DFT results

CuK2O7P2 (space group Pnma); DFT-r2SCAN; Pugh's ratio B/G: 1.95; speed of sound (longitudinal): 4.58 km s⁻¹; sound velocity v_T (shear mode): 2.53 km s⁻¹; mean sound velocity v_m: 2.81 km s⁻¹; Debye temperature: 341 K; κ_min: 0.89 W m-1 K-1
Co2Y2Zr (space group P4/mbm); DFT-r2SCAN; net spin moment: 0.00 μB/atom
B6CoLu2 (space group Pbam); DFT-r2SCAN; net spin moment: 0.14 μB/atom
GaRu3V2 (space group P4/mmm); DFT-r2SCAN; vanadium electric field gradient (V_zz): 0.99 ×10²¹ V/m²; η of the EFG at V: 0.00; V quadrupolar coupling constant C_Q (absolute value): 1.25 MHz; V NQR frequency ν_NQR (highest line): 0.268 MHz; gallium electric field gradient (V_zz): -3.01 ×10²¹ V/m²; η of the EFG at Ga: 0.00
Ni5Rh6Ga (space group Immm); DFT-r2SCAN; gallium electric field gradient (V_zz): -2.89 ×10²¹ V/m²; η of the EFG at Ga: 0.10; Ga quadrupolar coupling constant C_Q (absolute value): 12.0 MHz; Ga NQR frequency ν_NQR (highest line): 5.99 MHz
Ag4N2O2S (space group Pna2_1); DFT-HSE06; calculated minimum direct band gap: 1.88 eV; bandgap calculated with spin–orbit coupling (SOC): 1.88 eV
KLiNpSe3 (space group P2_1/m); r²SCAN+rVV10 shifted to the HSE06 gap; zero-frequency electronic refractive index: 2.27; ion-clamped dielectric constant: 5.15; 589 nm refractive index: 2.46; long-wavelength Δn: 0.215; 589 nm birefringence: 0.327; photon energy hν at the 1 per micron onset of direct absorption: 2.49 eV
CrGe2S14Y6 (space group P1); DFT-r2SCAN; Y 4d orbital occupancy per atom: 1.7; Cr 3d orbital occupancy per atom: 4.8; centre of gravity of the occupied Cr 3d states with respect to the top of the valence band: -2.42 eV; Ge 4s orbital occupancy per atom: 1.2; centre of gravity of the occupied Ge 4s states with respect to the top of the valence band: -11.83 eV; Ge 4p orbital occupancy per atom: 2.2